Computed values

Task: estimate the r2SCAN+D3(BJ) result for PtSSe (C2/m, no. 12) (+2.4% isotropic strain within the (100) plane).
Answer: average volume per atom 22 Å^3/atom

Task: estimate the HSE result for GaTi$_5$ (Cmmm, no. 65).
Answer: average volume per atom 17 Å^3/atom

Q: What does SCAN give for Ca$_3$Se$_2$Te (P$\bar{3}$m1, no. 164) (under 3 GPa)?
A: The average volume per atom is 27 Å^3/atom.

Task: estimate the GGA-PBEsol result for GaMnV (I4mm, no. 107).
Answer: average volume per atom 12 Å^3/atom